Calculated properties

Calculations on an O atom (bonded to 1 In, 1 Ga and 1 Zn; to 1 In, 1 Ga and 2 Zn without the defect; 2.98 Å from the defect) at an O vacancy (charge +2; the missing O was bonded to 2 In and 1 Ga; nearest metals In at 2.4 Å, In at 2.5 Å, Ga at 2.9 Å, Ga at 3.0 Å and Zn at 3.1 Å) in low-density non-crystalline InGaZnO4 (mass density 5.53 g/cm³) with LAK on r2SCAN geometries (remark: such values missed their lab check; a learned potential made the glass) yield a nuclear quadrupole coupling constant C_Q of ¹⁷O of 5.04 MHz. Calculations on the aqueous cleavage of the Si-Si bond of Si(SiH3)F2-SiH3 (a cluster model of silicon) by HF with acetic acid (3 further explicit waters, etchant at 1 mol/L, its parts already together, associative path) with r2SCAN-D4/SMD//B3LYP-D4 (remark: this method missed its lab check; in ωB97M-V/SMD it lies below a neighboring minimum, so is no barrier from that side) yield a relative free energy of TS3 (2 H transfers, 25 °C, isolated reactants = 0) of 61.7 kJ/mol. Calculations on the gas-phase dissociative ionization e⁻ + MeCN → CH2CN⁺ + H + 2 e⁻ (parent molecule: acetonitrile) with CCSD(T)//ωB97X-D3(BJ) yield a 0 K thermochemical threshold energy of 14.34 eV. Calculations on orthorhombic Sr-Pd-In compound SrPdIn4 (space group #63) (relaxed using the r2SCAN functional, a the shortest axis and b the longest) with r²SCAN yield a G/A (ballistic) across (111) of 0.489 ×10¹⁵ S/m². With PBE0-D3(BJ)/SMD//B3LYP-D4, we obtain for the reaction of H2O with SiH2(GeH3)2 in water to give SiH2(OH)(GeH3) and GeH4 (1 mol dm⁻³ in pure water, undissociated forms, no explicit solvent) (remark: checked against only a few measurements) a Gibbs free energy of reaction at 25 °C of -43.1 kJ/mol. With r2SCAN+rVV10//rev-vdW-DF2, we obtain for SiH2I2* on Si-terminated tetragonal MoSi2(112) precovered with 16.9 Si*/nm² (1.24 nm² of surface per periodic cell) (remark: the same calculation in rev-vdW-DF2 missed its lab check on clean surfaces; the surface itself rearranges; the layer rearranges into a lower form than its reference; the layer has a lower arrangement that the search missed) an adsorption energy E_ads (negative = bound) of -0.66 eV and a weakening of adsorption relative to the clean surface (positive if weaker) of -0.01 eV. Calculations on the band of the scissor of SiH2 bonded to Cl and Ge (one mode per cell) at the reacting site after the step SiH2Cl2(g) → SiH2Cl* + Cl* (at the two atoms of one dimer (bare Si and bare Ge)) on otherwise H-covered Si(001)-2×1 (2.4 nm² cell) with rev-vdW-DF2 (remark: the product may have lower forms) yield a harmonic normal-mode frequency of 893 cm^-1. Calculations on the symmetric cleavage of gas-phase HOCH2CH2OH to give CH2OH + CH2OH (parent molecule: ethylene glycol) with PBE0-D3(BJ)//ωB97X-D3(BJ) (remark: not checked against measurements) yield a dissociation energy at 0 K of 3.43 eV.